First-principles data

Compound, Symmetry, Case, Theory, Remark, Result, experiment
scandium palladium silicide Sc5Pd4Si6, No. 12, "neutral Si vacancy (V(Si)) (next to 2 Pd, 6 Sc and 1 Si), 30-atom supercell, elemental reference states", OFR2, doubtful: it includes the strain energy of another functional's geometry, E_form 3.07 eV, -
zinc-blende InSb, F-43m, "W substituting for In, 1 in 16", r2SCAN+D3(BJ)-ATM, "doubtful: the moment doesn't fit the electron count, so bands are partly filled on this k-mesh", calculated widest gap in the density of states around EF 0.252 eV; calculated energy separation between the highest filled and lowest empty states 0.000 eV, "undoped InSb (zincblende, F-43m): band gap = 0.17 eV (300 K)"
Ir-Co-Al compound IrCo5Al6, No. 65, "(010) surface plane, film thickness 18.2 Å", DFT-PBEsol, -, E_vac − EF 4.94 eV, -
Zr-Mn-Pt compound ZrMnPt2, -, "(100) film, approximately 8 Å thick, with Ti on the outermost Mn sites", hybrid DFT (HSE06), -, D(E) averaged from about 0.2 eV below to about 0.2 eV above EF 0.487 states/eV per atom; spin polarization ratio near the Fermi energy -1.02 %; max. atomic spin moment ms 4.176 μ_B, -
V2AuS4, Imm2, "neutral Au vacancy, 35-atom cell, from the pure elements", hybrid DFT (HSE06), doubtful: it includes the strain energy of another functional's geometry, E_form 0.22 eV, -
indium gallium antimonide In4Ga3Sb7, No. 8, "neutral Ga vacancy (V(Ga)) (site 1 of 3), 42-atom supercell, elemental reference states", SOGGA, doubtful: it includes the strain energy of another functional's geometry, E_form 2.29 eV, -
ordered InAs0.25Sb0.75, No. 12, -, PET-OMat-S (machine-learned potential), -, lowest q = 0 optical phonon frequency ν_opt (minus sign if imaginary) 37.26 cm⁻¹, -
Sr-Pd-Sn compound Sr2PdSn3, No. 69, "Eu incorporated on the Sr sublattice (Eu(Sr)) (next to 2 Pd and 10 Sn), doped with 12.5% europium", DFT-PBEsol, -, "lattice parameter along the a axis 8.973 Å; b-axis length 9.373 Å; c-axis length 16.23 Å; ⟨dNN⟩ (dopant site, 12-fold coordination) 3.506 Å; atomic volume change ΔΩ/Ω0 -1.459 %", -
trirutile ZnTa2O6, -, "Bi incorporated on the Ta sublattice (Bi(Ta)), on 1 of 8 sublattice sites", DFT (r2SCAN), -, "lattice parameter along the a axis 4.754 Å; c-axis length 9.261 Å; ⟨dNN⟩ (dopant site, 6-fold coordination) 2.087 Å; atomic volume change ΔΩ/Ω0 1.416 %", -
trirutile Cr2TeO6 (001) surface, -, film thickness 4.6 Å, r2SCAN+rVV10, -, valence band maximum below the vacuum level 4.66 eV, -
Mg-Rh-In compound MgRhIn2, No. 63, "neutral N interstitial defect (N(i)), 24-atom simulation cell", BEEF-vdW, -, D(E) averaged from about 0.4 eV below to about 0.4 eV above EF 0.378 states/eV per atom, -
ordered WSe1.5Te0.5, No. 6, "sheet, 2 layers thick", r2SCAN+D3(BJ), -, cleaving energy 0.41 J/m², -
Ti2Pt3, Cmcm, "(010) surface, 4.7 Å film", DFT-PBEsol, -, specific surface energy 1.74 J/m², -
hcp Al, No. 194, -, DFT (r2SCAN), -, D(E) averaged from about 0.2 eV below to about 0.2 eV above EF 0.385 states/eV per atom; mean Fermi speed 15.34 10⁵ m/s, -
rubidium silver selenide RbAg3Se2, No. 164, "neutral interstitial Se (Se(i)), 36-atom supercell, elemental reference states", DFT (r2SCAN), -, E_form 0.89 eV, -
scandium indium aluminum nitride Sc5In2AlN8, No. 10, "neutral H interstitial defect (H(i)), 32-atom supercell, elemental reference states", hybrid DFT (HSE06), doubtful: it includes the strain energy of another functional's geometry, E_form 1.68 eV, -